DFT results

According to the study of adsorption in HSE06 (starting from r2SCAN's structures), the (0001) surface of CsCu3O2 in P-3m1 has an E_ads of CO (HSE06) of -0.08 eV.

At the r2SCAN level, MoIn2O6 in P42/mnm shows an enthalpy of formation of -1.90 eV atom⁻¹.

According to HSE06, potassium bismuth double tungstate in C2/c has a calculated band gap of 3.90 eV.

At the r2SCAN level, the (11-2) surface of MoHf7Mg16O32 in C2/m shows a γ_surf of 1.05 J/m^2.

According to r2SCAN+D4, SbAsSe3 in Pnma has a modulus of rigidity (G) of 16 GPa and a modulus of elasticity of 40 GPa.

According to r2SCAN, Mg2Na2O3 in P21/c has a bulk modulus B_0 of 79 GPa.

At the G₀W₀@r2SCAN level, BaTiN2 in P4/nmm shows a calculated G₀W₀ quasiparticle band gap of 1.87 eV.

At the r2SCAN+rVV10 level, Fe3Co3Si2 in R3m shows an average volume per atom of 10.8 Å³ per atom.

At the r2SCAN level, the (011) surface of AlTi4N2 in Cmcm shows a γ_surf of 2.12 J/m^2.

At the r2SCAN level, the (10-2) surface of VTaC in P2/m shows an electron work function of 4.46 eV.

At the r2SCAN, with the LDA for the positron level, Zr3MgN in Pm-3m shows a bulk positron lifetime of 170 ps.

According to r2SCAN+rVV10, a neutral missing Cd atom (VCd) in GaCdSbS in R3m (Cd-rich) has a formation enthalpy of 1.91 eV.